Crystal & Space group & System & Method & Remark & Result \\
\hline
(0001) IrCo$_{2}$Al$_{4}$ surface & R$\bar{3}$m & 12.9 Å film & HSE & - & theoretical energy gap 0.00 eV \\
MoReS$_{3}$Se & Cm & neutral antisite Mo on the Re sublattice (next to 6 S), 24-atom cell & r2SCAN+rVV10+SOC & doubtful: the average over energy may be far from the value at the Fermi level itself, and can even change the other way & density of states within about 0.4 eV of the Fermi energy 0.410 states/eV per atom \\
Ba$_{2}$F$_{5}$ & Ibam & - & HSE & - & bulk modulus 57 GPa \\
Sn$_{3}$PbSSe$_{2}$Te & I4/mmm & - & LDA & doubtful: it includes the strain energy of another functional's geometry & formation energy -0.45 eV per atom \\
GdPdCd & P31m & Ag-on-Pd substitution (next to 6 Cd and 3 Gd), 1 in 9 & GGA-PBEsol & - & density of states within about 0.4 eV of the Fermi energy 0.998 states/eV per atom; spin polarisation in the vicinity of the Fermi level -30.76 %; total magnetization of the cell 64.32 Bohr magnetons; max. atomic spin moment m$_{s}$ 7.012 Bohr magnetons \\
Ti$_{3}$Fe$_{8}$Pt & P3m1 & neutral Ti vacancy defect (next to 12 Fe, 3 Pt and 1 Ti), 36-atom cell, from the pure elements & r2SCAN+rVV10 & doubtful: it includes the strain energy of another functional's geometry & formation enthalpy 3.77 eV \\
Ca$_{5}$Ag & P4/mmm & - & r²SCAN & - & cell volume per atom 36.7 Å³/atom \\
ZrTi$_{4}$Co & P4/mmm & - & GGA-PBEsol & - & lowest optical-branch frequency at the BZ center (negative for an imaginary mode) 88.43 cm^-1 \\